Computed values

At the r2SCAN+rVV10//rev-vdW-DF2 level, the Al/Ru-terminated RuAl(110) surface with adsorbed Al(N(CH3)2)2Cl (remark: the same calculation in rev-vdW-DF2 missed its lab check on binding energies; the slab's lower magnetic state isn't used) shows a harmonic free energy of adsorption at 10 Pa (200 °C) of -1.76 eV, a harmonic free energy of adsorption at 10 Pa (300 °C) of -1.45 eV and a harmonic free energy of adsorption at 10 Pa (400 °C) of -1.13 eV.